CuZr (Pm-3m) (+2% biaxial strain in the (111) plane, other dimensions held) was studied in DFT (PBE), where its near-Fermi-level density of states (DOS, window half-width ≈ 0.2 eV) equals 1.465 states/eV per atom, its average v_F equals 2.763 10⁵ m/s, its strain energy equals 10.89 meV atom⁻¹ and its mean biaxial stress (tension positive) equals 4.808 GPa. MoTi3Si2Ge2 (Pmm2) was studied in WC, where its near-Fermi-level density of states (DOS, window half-width ≈ 0.2 eV) equals 0.535 states/eV per atom.